{"compound": "near-interface N dangling bond back-bonded to three Al atoms in Al2O3/Al0.25Ga0.75N(0001)", "system": "1.1 Å into the Al0.25Ga0.75N from interface 2, the N face, (000-1), of Al0.25Ga0.75N against Al2O3, total charge 0, reaction: N• + H2 → N-H + H", "method": "HSE06", "remark": "one path at one site in one model; the H2 is bound to the site; the released atom ends up bonded, not free; not checked against measurements", "final-state energy relative to the isolated neutral dangling bond and gas-phase H2 [eV]": -0.15, "asymptotic reaction energy (separated reactants to separated products) [eV]": -0.29}
{"compound": "methylated amorphous SiO2 (a model of SiOCH), with 2.8 Si-CH3 and 1.4 OH per nm², carrying the product of O-H* + Ru(EtCp)(dmpd) → O-Ru(EtCp)* + Hdmpd", "system": "reaction Ru(EtCp)* + H2 → RuH(EtCp)* + H* (with that H on an atom that held the fragment), 10 Pa gas pressure, 1.45 nm² cell", "method": "transition-state theory on ωB97M-V//r2SCAN+rVV10", "remark": "not checked against measurements; one patch of a glass that a learned potential made; the precursor's own reaction is doubtful; the slab may have a lower form", "kB T² d ln k/dT for the reaction from the adsorbed state at 250 °C [eV]": 0.93, "log10(k/s⁻¹) from the adsorbed state at 250 °C": 4.2, "log10 of the back-reaction rate constant in s⁻¹ at 250 °C": 12.0, "base-10 logarithm of the per-site forward rate in s⁻¹ at 250 °C, assuming no reverse reaction": -2.3}